Calculated properties

* Sc3NiCu2 in Cmmm, at 8 GPa: CHGNet 0.3.0 (machine-learned potential) (remark: without LO-TO splitting) highest optical phonon frequency at Γ 202 cm^-1
* BaTaNbO6 in Cm: r²SCAN+SOC atomic volume 15.7 Å^3/atom